Formula	System	Method	Remark	Result
reaction Al(acac)(CH3)2* → Al(acac)(CH3)* + CH3* on Mo(111)	acac: acetylacetonate	optB88-vdW//rev-vdW-DF2	this method puts whole depositions too far uphill	ΔE of reaction with adsorbates at infinite separation -0.60 eV
the reaction CF3CHO* → CF3CO* + H* on Rh(111)	-	RPBE//rev-vdW-DF2	not checked against measurements	ΔE of reaction with adsorbates at infinite separation -0.43 eV
CCHCHO* + O* → CCHCO* + OH* on Ru(0001)	-	r2SCAN+rVV10//rev-vdW-DF2	not checked against measurements	ΔE of reaction with adsorbates at infinite separation 0.56 eV
non-crystalline SiO2 with 4.1 surface OH groups per square nanometer	reaction O-H* + SiH(NMe2)3 → O-Si(NMe2)3* + H2 (SiH(NMe2)3 = tris(dimethylamino)silane), in-plane cell area 1.45 nm²	ωB97M-V//r2SCAN+rVV10	not checked against measurements; one patch of a glass that a learned potential made; the slab has a lower form	reaction energy from the separated reactants to the adsorbed products -1.96 eV; ΔE, separated reactants → separated products -1.87 eV; net reaction energy with reactants and products at infinite separation and the surface annealed -1.96 eV; byproduct desorption energy, E_des 0.08 eV
β-Si3N4(0001) with 6.0 OH and 6.0 NH per nm²	reaction O-H* + HfCl4 → O-HfCl3* + HCl at a full inhibitor layer of bis(dimethylamino)dimethylsilane (bound by SiMe2(NMe2)2 + H* → SiC4H12N* + C2H7N; 2.0 per nm²), less one molecule per cell,, 1.50 nm² cell	r2SCAN+rVV10	not checked against measurements; the slab has a lower form	ΔE, separated reactants → separated products -0.17 eV